Calculated properties

Within WC, RuFeS4 [No. 10] is found to have a formation energy of -0.80 eV per atom.
Pt3Zn3AlGe [No. 38] was studied in PW91 (remark: doubtful: it includes the strain energy of another functional's geometry), where its formation energy equals -0.43 eV per atom.
Sr2NbPbO6 [No. 123] was studied in LDA, where its formation energy equals -2.68 eV per atom.
Ta2Pt2SSe7 [No. 6] was studied in PBE+D3(BJ), where its formation energy equals -0.54 eV per atom.
CdSc2O4 [No. 227] was studied in r²SCAN (remark: doubtful: it includes the strain energy of another functional's geometry), where its formation energy equals -3.14 eV per atom.
BaSrZrHfO6 [No. 216] was studied in SCAN (remark: doubtful: it includes the strain energy of another functional's geometry), where its formation energy equals -3.70 eV per atom.
MgAl2CGe [No. 156] was studied in PET-OMAD-S (machine-learned potential), where its formation energy equals 0.12 eV per atom.
Within PBEsol+D3, Rb2SnGeI6 [No. 123] is found to have a formation energy of -1.29 eV per atom.
Within optB88-vdW, Zn3SSe2 [No. 119] is found to have a formation energy of -0.79 eV per atom.
MgZnGa4N4F4 [No. 216] was studied in GGA-PBE, where its formation energy equals -1.01 eV per atom.
Sc2InAl2N5 [I4/mmm] was studied in MACE-MPA-0+D3(BJ) (machine-learned potential), where its formation energy equals -1.28 eV per atom.
Within MACE-MPA-0 (machine-learned potential), HfZrO4 [I41/a] is found to have a formation energy of -3.59 eV per atom.
Zr4C3N [No. 221] was studied in MACE-MPA-0 (machine-learned potential), where its formation energy equals -1.13 eV per atom.
Within LDA, Pb2ZrRuO6 [No. 123] (remark: doubtful: it includes the strain energy of another functional's geometry) is found to have a formation energy of -1.96 eV per atom.
K4Sb3Br3 [Cm] was studied in GGA-PBEsol, where its formation energy equals -0.94 eV per atom.
PtNi3Pd2Si2 [No. 6] was studied in GGA-PBE, where its formation energy equals -0.47 eV per atom.